Computed values

- CsCl-type potassium fluoride: LAK (remark: doubtful: it includes the strain energy of another functional's geometry) formation energy -2.97 eV/atom; vs experimental value: KF (rock-salt, Fm-3m): formation enthalpy = -134.46 kcal/mol
- RuWO5 (Amm2): HSE (remark: doubtful: it includes the strain energy of another functional's geometry) formation energy -1.48 eV/atom
- hexagonal ZrCoHg (P-62m): HSE (remark: doubtful) formation energy -0.13 eV/atom
- orthorhombic Cu3VSe2S2 (Cmm2): MACE-MPA-0+D3(BJ) (machine-learned potential) formation energy -0.51 eV/atom
- monoclinic ordered K2SiAs0.5P1.5 (Cm): MACE-MPA-0+D3(BJ) (machine-learned potential) formation energy -0.50 eV/atom
- rhombohedral Au3Al2 (R-3m): LDA (remark: doubtful: it includes the strain energy of another functional's geometry) formation energy -0.28 eV/atom
- rhombohedral MgPt3O8 (R-3m), freestanding sheet, 1 monolayer: MACE-MPA-0+D3(BJ) (machine-learned potential) formation energy -0.84 eV/atom
- monoclinic MgPb3S3Se (Cm): GGA-PBEsol formation energy -0.74 eV/atom
- monoclinic Mg4La4N4SO3 (Cm): MACE-MPA-0 (machine-learned potential) formation energy -1.77 eV/atom
- monoclinic HgZn2SeTe2 (Pm): LDA (remark: doubtful: it includes the strain energy of another functional's geometry) formation energy -0.33 eV/atom
- trigonal Co3Pd2Ni3 (P3m1): LDA (remark: doubtful: it includes the strain energy of another functional's geometry) formation energy 0.11 eV/atom
- fergusonite gadolinium niobate: GGA-PBEsol formation energy -3.21 eV/atom
- trigonal TiSn2S6 (P-31m): PET-OMat-S (machine-learned potential) (remark: doubtful: it includes the strain energy of another functional's geometry) formation energy -0.61 eV/atom
- monoclinic BiSb3Se4Te2 (Cm): r2SCAN+D3(BJ) formation energy -0.23 eV/atom
- triclinic Pb4MgSe3S2 (P1): WC (remark: doubtful: it includes the strain energy of another functional's geometry) formation energy -0.77 eV/atom
- monoclinic ordered WS1.5Se0.5 (P2/m): r²SCAN (remark: doubtful: it includes the strain energy of another functional's geometry) formation energy -0.82 eV/atom
- monoclinic Ga5AlN3Sb3 (Cm): r²SCAN formation energy -0.14 eV/atom
- monoclinic Sb3AsSe6 (P2_1/m), freestanding sheet, 1 monolayer: r2SCAN+D4 (remark: doubtful: it includes the strain energy of another functional's geometry) formation energy -0.15 eV/atom
- monoclinic In2Se5 (Cc): r2SCAN+D3(BJ) formation energy -0.47 eV/atom
- tetragonal Pd4Cu5 (I4/mmm): LDA (remark: doubtful: it includes the strain energy of another functional's geometry) formation energy -0.05 eV/atom
- Ta5W4Ru (P4/mmm): rev-vdW-DF2 (remark: doubtful: it includes the strain energy of another functional's geometry) formation energy -0.18 eV/atom
- orthorhombic LaZn2In (Pmma): GAM (remark: doubtful: it includes the strain energy of another functional's geometry) formation energy -0.26 eV/atom
- orthorhombic Zr3GaN (Cmcm): LDA (remark: doubtful: it includes the strain energy of another functional's geometry) formation energy -1.30 eV/atom
- monoclinic NaMg2AlSe3S (Cm): GGA-PBEsol formation energy -1.14 eV/atom